{"compound": "monoclinic HfO2", "space_group": "P21/c", "system": "H_i-W_Hf pair, net spin moment: 1 μB for charge -2, 0 μB for charge -3", "method": "HISS", "mass-weighted displacement ΔQ between the charge states (-2/-3) [amu^½ Å]": 2.59, "largest displacement of an atom between the charge states (-2/-3) [Å]": 0.19}
{"compound": "A-type La2O3", "system": "C_O center, net spin moment: 1 μB for charge -1, 0 μB for charge -2", "method": "HSE06", "mass-weighted displacement ΔQ between the charge states (-1/-2) [amu^½ Å]": 2.22, "largest displacement of an atom between the charge states (-1/-2) [Å]": 0.06}
{"compound": "AlN", "system": "O_N center, net spin moment: 0 μB for charge +1, 1 μB for charge 0", "method": "DD-r²SCAN", "remark": "one charge is never the lowest (negative U)", "mass-weighted displacement ΔQ between the charge states (+1/0) [amu^½ Å]": 1.98, "largest displacement of an atom between the charge states (+1/0) [Å]": 0.24}
{"compound": "GaP", "system": "Ga_P center, net spin moment: 1 μB for charge -1, 0 μB for charge -2", "method": "r2SCAN", "mass-weighted displacement ΔQ between the charge states (-1/-2) [amu^½ Å]": 2.06, "largest displacement of an atom between the charge states (-1/-2) [Å]": 0.10}
{"compound": "interstitial H near the interface of SiO2 on relaxed Si0.75Ge0.25(001)", "system": "site in a-SiO2 at 5.8 Å from interface no. 2, bound to 1 O in the +1 state and to 1 Si in the -1 state", "method": "HSE06", "remark": "one site in one model; its depth differs with its charge; this method missed its lab check; includes rebonding", "mass-weighted displacement ΔQ between the charge states (+1/-1) [amu^½ Å]": 8.2}
{"compound": "S monovacancy near the interface of h-BN-capped monolayer MoS2", "system": "z = 1.5 Å into the ML MoS2 from interface 2, site with 3 Mo nearest neighbours", "method": "HSE06+D3(BJ)", "remark": "one site in one model; one charge is only metastable; includes a wider rearrangement of the stack; not converged with the cell's size; a broken-symmetry spin state; this method missed its lab check", "mass-weighted displacement ΔQ between the charge states (-1/-2) [amu^½ Å]": 1.3}
{"compound": "rutile SnO2", "system": "Rh_Sn center, net spin moment: 2 μB for charge +1, 1 μB for charge 0", "method": "r2SCAN", "mass-weighted displacement ΔQ between the charge states (+1/0) [amu^½ Å]": 1.14, "largest displacement of an atom between the charge states (+1/0) [Å]": 0.04}
{"compound": "Si", "system": "Se_Si-Au_Si pair, net spin moment: 2 μB for charge +1, 1 μB for charge 0", "method": "DD-r²SCAN", "remark": "the spin is unsure", "mass-weighted displacement ΔQ between the charge states (+1/0) [amu^½ Å]": 2.52, "largest displacement of an atom between the charge states (+1/0) [Å]": 0.13}
{"compound": "ordered Hf0.5Zr0.5O2", "space_group": "Pc", "system": "V_O-Mg_Hf pair, O site, 2 Hf + 1 Zr neighbours at a mean 2.11 Å, net moment 1 μB at charge -1 and 0 μB at charge -2, metastable form at charge -2", "method": "HISS", "mass-weighted displacement ΔQ between the charge states (-1/-2) [amu^½ Å]": 2.55, "largest displacement of an atom between the charge states (-1/-2) [Å]": 0.16}
{"compound": "monoclinic ZrO2", "space_group": "P21/c", "system": "Ti on Zr's site, net spin 1 μB at charge +1 and 0 μB at charge 0", "method": "HISS", "remark": "the same atoms are lower as another defect", "mass-weighted displacement ΔQ between the charge states (+1/0) [amu^½ Å]": 2.81, "largest displacement of an atom between the charge states (+1/0) [Å]": 0.27}
{"compound": "alpha-Al2O3", "space_group": "R-3c", "system": "Li on Al's site, net spin 2 μB at charge +2 and 1 μB at charge +1", "method": "r2SCAN", "remark": "the spin is unsure; one charge would lose its carrier to a band", "mass-weighted displacement ΔQ between the charge states (+2/+1) [amu^½ Å]": 0.85, "largest displacement of an atom between the charge states (+2/+1) [Å]": 0.09}
{"compound": "interstitial H near the HfO2/Ge(001) interface", "system": "0.2 Å into the Ge from interface 1, the upper (001) face of Ge against HfO2, bonded to 1 O at charge +1, bonded to 1 O at charge -1", "method": "HSE06", "remark": "one site in one model; one charge is only metastable; includes a wider rearrangement of the stack; the H stays a proton, with its electrons on the stack's own atoms; this method missed its lab check; includes rebonding", "mass-weighted displacement ΔQ between the charge states (+1/-1) [amu^½ Å]": 25.2}
{"compound": "ZnGaInO4", "space_group": "P2/m", "system": "W_In-Hf_In pair, ordered cation sublattice, on the In site of 6 O neighbours (2.19 Å mean bond length) and the In site of 6 O neighbours (2.19 Å mean bond length), net spin 1 μB at +3, 2 μB at +2, in a metastable state at +2", "method": "r2SCAN", "remark": "the pair isn't bound at some charges", "mass-weighted displacement ΔQ between the charge states (+3/+2) [amu^½ Å]": 4.49, "largest displacement of an atom between the charge states (+3/+2) [Å]": 0.47}
{"compound": "anatase TiO2", "space_group": "I41/amd", "system": "N_O center, net magnetization 1 μB (q = +6), 0 μB (q = +5), metastable geometry for q = +5", "method": "HISS", "remark": "it has rearranged away from the named sites; one charge is never the lowest (negative U); an unsure charge correction", "mass-weighted displacement ΔQ between the charge states (+6/+5) [amu^½ Å]": 4.11, "largest displacement of an atom between the charge states (+6/+5) [Å]": 0.52}
{"compound": "substitutional Al on an Zr site near the amorphous ZrO2/amorphous Al2O3 interface", "system": "d = 1.3 Å from interface 1 into a-ZrO2, local coordination 7 × O", "method": "HSE06", "remark": "one site in one model; involves a charge at which the stack's own anions bond to each other; not converged with the cell's size; this method missed its lab check; includes rebonding", "mass-weighted displacement ΔQ between the charge states (+1/-1) [amu^½ Å]": 20.3}
{"compound": "interstitial hydrogen near the interface between amorphous Al2O3 and the underlying amorphous Si3N4", "system": "site in a-Si3N4 at 2.4 Å from interface no. 2, bound to 1 N in the +1 state and to 1 Si in the -1 state", "method": "HSE06", "remark": "one site in one model; a metastable level; not converged with the cell's size; its depth differs with its charge; this method missed its lab check; includes rebonding", "mass-weighted displacement ΔQ between the charge states (+1/0) [amu^½ Å]": 9.5}
{"compound": "alpha-quartz SiO2", "space_group": "P3221", "system": "Tc on Si's site, net spin 3 μB at charge 0 and 4 μB at charge -1", "method": "DD-r²SCAN", "mass-weighted displacement ΔQ between the charge states (0/-1) [amu^½ Å]": 5.24, "largest displacement of an atom between the charge states (0/-1) [Å]": 0.46}
{"compound": "wurtzite GaN", "space_group": "P63mc", "system": "P on N's site next to interstitial F, net spin 0 μB at charge +1 and 1 μB at charge 0", "method": "r2SCAN", "remark": "one charge is never the lowest (negative U)", "mass-weighted displacement ΔQ between the charge states (+1/0) [amu^½ Å]": 6.06, "largest displacement of an atom between the charge states (+1/0) [Å]": 0.81}
{"compound": "substitutional N on an O site near the amorphous HfO2/amorphous InGa3Zn2O8 interface", "system": "1.5 Å from interface 1 in a-InGa3Zn2O8, coordinated by 2 Ga and 1 Hf", "method": "HSE06", "remark": "one site in one model; the glass itself may hold the carrier; a nearby site is lower; a lower state of another sort isn't counted; includes a wider rearrangement of the stack; not converged with the cell's size; an unsure charge correction; this method missed its lab check; includes rebonding", "mass-weighted displacement ΔQ between the charge states (+3/+1) [amu^½ Å]": 46.2}
{"compound": "ZrSiO4", "space_group": "I41/amd", "system": "V_Zr center, net spin moment: 1 μB for charge +1, 0 μB for charge 0", "method": "r2SCAN", "remark": "the spin is unsure", "mass-weighted displacement ΔQ between the charge states (+1/0) [amu^½ Å]": 1.87, "largest displacement of an atom between the charge states (+1/0) [Å]": 0.15}
{"compound": "β-Si3N4", "system": "Tc_Si center, net spin moment: 1 μB for charge +2, 2 μB for charge +1", "method": "HSE06", "mass-weighted displacement ΔQ between the charge states (+2/+1) [amu^½ Å]": 1.50, "largest displacement of an atom between the charge states (+2/+1) [Å]": 0.11}
{"compound": "V_Ga near the interface of pseudomorphic Al0.5Ga0.5N on GaN(0001)", "system": "6.2 Å into the GaN from interface 1 (Ga-face (0001) GaN against Al0.5Ga0.5N), site bonded to 4 N", "method": "HSE06", "remark": "one site in one model; the defect moves or rebonds away from this site; this method missed its lab check; includes rebonding", "mass-weighted displacement ΔQ between the charge states (+3/0) [amu^½ Å]": 11.8}
{"compound": "4H-SiC", "space_group": "P63mc", "system": "Fe_Si center, Si(h) site, total magnetization 4 μ_B (q = 0) and 5 μ_B (q = -1)", "method": "HSE06", "mass-weighted displacement ΔQ between the charge states (0/-1) [amu^½ Å]": 0.64, "largest displacement of an atom between the charge states (0/-1) [Å]": 0.05}
{"compound": "tetragonal TiSrO3", "space_group": "I4/mcm", "system": "V_Ti center, net magnetization 1 μB (q = -1), 0 μB (q = -2), metastable geometry for q = -1", "method": "DD-r²SCAN", "remark": "one charge is never the lowest (negative U); depends on the cell's size; may include a distortion of the host itself", "mass-weighted displacement ΔQ between the charge states (-1/-2) [amu^½ Å]": 3.25, "largest displacement of an atom between the charge states (-1/-2) [Å]": 0.24}